Simulation summary

| Formula | Symmetry | Functional | Result |
|---|---|---|---|
| high-pressure delta-V$_{2}$O$_{5}$ | - | DFT-r2SCAN | square root of the per-axis mean-square displacement (MSD) of V at 298 K 0.063 Å; square root of the per-axis mean-square displacement (MSD) of O at 298 K 0.078 Å |
| triclinic FeSc$_{2}$VO$_{6}$ | P1 | r2SCAN+U | square root of the per-axis mean-square displacement (MSD) of Fe at 298 K 0.075 Å; square root of the per-axis mean-square displacement (MSD) of Sc at 298 K 0.070 Å; square root of the per-axis mean-square displacement (MSD) of V at 298 K 0.064 Å; square root of the per-axis mean-square displacement (MSD) of O at 298 K 0.076 Å |
| orthorhombic FeB$_{2}$ | Pnma | DFT-r2SCAN | square root of the per-axis mean-square displacement (MSD) of Fe at 298 K 0.042 Å; square root of the per-axis mean-square displacement (MSD) of B at 298 K 0.063 Å |
| orthorhombic GdRe$_{4}$Si$_{2}$ | Pnnm | DFT-r2SCAN | square root of the per-axis mean-square displacement (MSD) of Gd at 298 K 0.066 Å; square root of the per-axis mean-square displacement (MSD) of Re at 298 K 0.052 Å; square root of the per-axis mean-square displacement (MSD) of Si at 298 K 0.062 Å |
| tetragonal AgCd$_{2}$GaS$_{4}$ | I-42m | DFT-r2SCAN | square root of the per-axis mean-square displacement (MSD) of Ag at 298 K 0.170 Å; square root of the per-axis mean-square displacement (MSD) of Cd at 298 K 0.131 Å; square root of the per-axis mean-square displacement (MSD) of Ga at 298 K 0.105 Å; square root of the per-axis mean-square displacement (MSD) of S at 298 K 0.114 Å |
| monoclinic BaSc$_{2}$F$_{8}$ | C2/m | DFT-r2SCAN | square root of the per-axis mean-square displacement (MSD) of Ba at 298 K 0.081 Å; square root of the per-axis mean-square displacement (MSD) of Sc at 298 K 0.072 Å; square root of the per-axis mean-square displacement (MSD) of F at 298 K 0.097 Å |
| monoclinic VO$_{2}$ | P2$_{1}$/c | r2SCAN+U | square root of the per-axis mean-square displacement (MSD) of V at 298 K 0.068 Å; square root of the per-axis mean-square displacement (MSD) of O at 298 K 0.072 Å |
| orthorhombic La$_{4}$N$_{2}$Te$_{3}$ | Pnma | r2SCAN+rVV10 | square root of the per-axis mean-square displacement (MSD) of La at 298 K 0.091 Å; square root of the per-axis mean-square displacement (MSD) of N at 298 K 0.095 Å; square root of the per-axis mean-square displacement (MSD) of Te at 298 K 0.103 Å |
| β-KBiP2Se6 | - | r2SCAN+rVV10 | square root of the per-axis mean-square displacement (MSD) of K at 298 K 0.173 Å; square root of the per-axis mean-square displacement (MSD) of Bi at 298 K 0.155 Å; square root of the per-axis mean-square displacement (MSD) of P at 298 K 0.118 Å; square root of the per-axis mean-square displacement (MSD) of Se at 298 K 0.137 Å |
| tetragonal Sr$_{3}$Ag$_{2}$Fe$_{2}$O$_{5}$Se$_{2}$ | I4/mmm | DFT-r2SCAN | square root of the per-axis mean-square displacement (MSD) of Ag at 298 K 0.156 Å; square root of the per-axis mean-square displacement (MSD) of Sr at 298 K 0.095 Å; square root of the per-axis mean-square displacement (MSD) of Fe at 298 K 0.074 Å; square root of the per-axis mean-square displacement (MSD) of O at 298 K 0.099 Å; square root of the per-axis mean-square displacement (MSD) of Se at 298 K 0.095 Å |
| hexagonal Co$_{3}$TeO$_{8}$ | P6$_{3}$mc | r2SCAN+U | square root of the per-axis mean-square displacement (MSD) of Co at 298 K 0.053 Å; square root of the per-axis mean-square displacement (MSD) of Te at 298 K 0.050 Å; square root of the per-axis mean-square displacement (MSD) of O at 298 K 0.066 Å |
| orthorhombic Co$_{2}$O$_{3}$ | Pbca | r2SCAN+U | square root of the per-axis mean-square displacement (MSD) of Co at 298 K 0.044 Å; square root of the per-axis mean-square displacement (MSD) of O at 298 K 0.054 Å |
| monoclinic LiRhS$_{4}$ | P2$_{1}$/c | DFT-r2SCAN | square root of the per-axis mean-square displacement (MSD) of Li at 298 K 0.117 Å; square root of the per-axis mean-square displacement (MSD) of Rh at 298 K 0.061 Å; square root of the per-axis mean-square displacement (MSD) of S at 298 K 0.075 Å |
| rhombohedral La$_{6}$UO$_{12}$ | R-3 | DFT-r2SCAN | square root of the per-axis mean-square displacement (MSD) of La at 298 K 0.070 Å; square root of the per-axis mean-square displacement (MSD) of U at 298 K 0.058 Å; square root of the per-axis mean-square displacement (MSD) of O at 298 K 0.089 Å |
| Bi3Ru3O11 | Pn-3 | DFT-r2SCAN | square root of the per-axis mean-square displacement (MSD) of Bi at 298 K 0.105 Å; square root of the per-axis mean-square displacement (MSD) of Ru at 298 K 0.055 Å; square root of the per-axis mean-square displacement (MSD) of O at 298 K 0.079 Å |
| K2Sn2O3 | I213 | DFT-r2SCAN | square root of the per-axis mean-square displacement (MSD) of K at 298 K 0.130 Å; square root of the per-axis mean-square displacement (MSD) of Sn at 298 K 0.103 Å; square root of the per-axis mean-square displacement (MSD) of O at 298 K 0.140 Å |
| tetragonal BeCdSn$_{2}$P$_{4}$ | I-4 | DFT-r2SCAN | square root of the per-axis mean-square displacement (MSD) of Be at 298 K 0.100 Å; square root of the per-axis mean-square displacement (MSD) of Cd at 298 K 0.105 Å; square root of the per-axis mean-square displacement (MSD) of Sn at 298 K 0.087 Å; square root of the per-axis mean-square displacement (MSD) of P at 298 K 0.088 Å |
| orthorhombic NaHgPO$_{4}$ | Cmcm | DFT-r2SCAN | square root of the per-axis mean-square displacement (MSD) of Na at 298 K 0.113 Å; square root of the per-axis mean-square displacement (MSD) of Hg at 298 K 0.107 Å; square root of the per-axis mean-square displacement (MSD) of P at 298 K 0.081 Å; square root of the per-axis mean-square displacement (MSD) of O at 298 K 0.111 Å |
| CsLi2BS3 | Pnma | DFT-r2SCAN | square root of the per-axis mean-square displacement (MSD) of Cs at 298 K 0.177 Å; square root of the per-axis mean-square displacement (MSD) of Li at 298 K 0.149 Å; square root of the per-axis mean-square displacement (MSD) of B at 298 K 0.125 Å; square root of the per-axis mean-square displacement (MSD) of S at 298 K 0.149 Å |
| tetragonal BaMg$_{2}$Hf$_{2}$O$_{7}$ | I4/mmm | DFT-r2SCAN | square root of the per-axis mean-square displacement (MSD) of Ba at 298 K 0.087 Å; square root of the per-axis mean-square displacement (MSD) of Mg at 298 K 0.074 Å; square root of the per-axis mean-square displacement (MSD) of Hf at 298 K 0.054 Å; square root of the per-axis mean-square displacement (MSD) of O at 298 K 0.080 Å |
| Tl3ThF7 | Cmcm, orthorhombic | DFT-r2SCAN | square root of the per-axis mean-square displacement (MSD) of Tl at 298 K 0.161 Å; square root of the per-axis mean-square displacement (MSD) of Th at 298 K 0.090 Å; square root of the per-axis mean-square displacement (MSD) of F at 298 K 0.150 Å |
| tetragonal LiSi$_{2}$B | P4$_{2}$/nmc | DFT-r2SCAN | square root of the per-axis mean-square displacement (MSD) of Li at 298 K 0.122 Å; square root of the per-axis mean-square displacement (MSD) of Si at 298 K 0.066 Å; square root of the per-axis mean-square displacement (MSD) of B at 298 K 0.070 Å |
| tetragonal GaN | P4$_{2}$/mnm | DFT-r2SCAN | square root of the per-axis mean-square displacement (MSD) of Ga at 298 K 0.060 Å; square root of the per-axis mean-square displacement (MSD) of N at 298 K 0.065 Å |
| orthorhombic La$_{4}$N$_{2}$S$_{3}$ | Pnnm | DFT-r2SCAN | square root of the per-axis mean-square displacement (MSD) of La at 298 K 0.083 Å; square root of the per-axis mean-square displacement (MSD) of N at 298 K 0.092 Å; square root of the per-axis mean-square displacement (MSD) of S at 298 K 0.104 Å |